Calculated properties

## Mg2 Se5 Zn3 in No. 160
HSE06+D3(BJ)-ATM results
calculated bandgap energy: 2.71 eV

## Ca1 S1 Sr1 Te1 in No. 160, under uniaxial strain of +2% in the [0001] direction
revTPSS results
strain-induced change in total energy: 2.094 meV/atom
uniaxial stress (tension positive): 1.168 GPa